Computed values

wurtzite GaN [P63mc], B_Ga-Va_Ga, charge 0, spin 3/2, about C1 symmetry, nucleus: N with 3 Ga at 1.92 to 1.94 Å, 3.91 Å from the atom with the most spin by DD-PBE0 on HSE06 geometries => a_iso(¹⁴N) 10.8 MHz, nitrogen-14 anisotropic hyperfine parameter (A∥ − a)/2 11.9 MHz, ¹⁴N nuclear quadrupole coupling constant 3.71 MHz, N↑ − N↓ in the atom's Voronoi cell 0.775 electrons
beta-Si3N4 [P63/m], interstitial Si, charge -1, spin 1/2, about Cs symmetry, nucleus: N with 3 Si at 1.74 to 1.76 Å, 2.89 Å from the atom with the most spin by PBEsol on HSE06 geometries => a_iso(¹⁴N) -0.71 MHz, nitrogen-14 anisotropic hyperfine parameter (A∥ − a)/2 -0.09 MHz, ¹⁴N nuclear quadrupole coupling constant -2.50 MHz, N↑ − N↓ in the atom's Voronoi cell -0.001 electrons
sinoite (Si2N2O), N_O-Va_O, charge 0, spin 1/2, about Cs symmetry, nucleus: N with 3 Si at 1.72 to 1.75 Å, 2.62 Å from the atom with the most spin, mean of 2 alike by PBEsol on HSE06 geometries => a_iso(¹⁴N) 8.39 MHz, nitrogen-14 anisotropic hyperfine parameter (A∥ − a)/2 4.35 MHz, ¹⁴N nuclear quadrupole coupling constant -1.57 MHz, N↑ − N↓ in the atom's Voronoi cell 0.083 electrons
wurtzite AlN [P63mc], P on N's site, charge +1, spin 1/2, about C3v symmetry, nucleus: N with 4 Al at 1.88 to 1.91 Å, 3.15 Å from the atom with the most spin, mean of 3 alike by DD-PBE0 on HSE06 geometries => a_iso(¹⁴N) 4.14 MHz, nitrogen-14 anisotropic hyperfine parameter (A∥ − a)/2 2.40 MHz, ¹⁴N nuclear quadrupole coupling constant 0.21 MHz, N↑ − N↓ in the atom's Voronoi cell 0.044 electrons
hexagonal BN, O_N, at the measured lattice, charge 0, spin 1/2, about Cs symmetry, nucleus: N with 3 B at 1.42 to 1.47 Å, 1.47 Å from the atom with the most spin, mean of 2 alike by hybrid DFT (HSE06) => a_iso(¹⁴N) 10.6 MHz, nitrogen-14 anisotropic hyperfine parameter (A∥ − a)/2 1.04 MHz, ¹⁴N nuclear quadrupole coupling constant -0.62 MHz, quadrupole asymmetry parameter 0.69, N↑ − N↓ in the atom's Voronoi cell 0.025 electrons, s-projected spin magnetization within the atom's PAW sphere 0.003 electrons
monoclinic HfO2 [P21/c], N_O-H_i, charge -1, spin 1/2, on the O site with 3 Hf at a mean 2.08 Å, about C1 symmetry, nucleus: N with 1 H at 1.03 Å and 3 Hf at 2.10 to 2.17 Å, part of the defect, 2.15 Å from the atom with the most spin by PBEsol on HSE06 geometries (remark: this charge is never the stable one) => a_iso(¹⁴N) 0.08 MHz, nitrogen-14 anisotropic hyperfine parameter (A∥ − a)/2 -0.10 MHz, ¹⁴N nuclear quadrupole coupling constant 2.53 MHz, N↑ − N↓ in the atom's Voronoi cell 0.005 electrons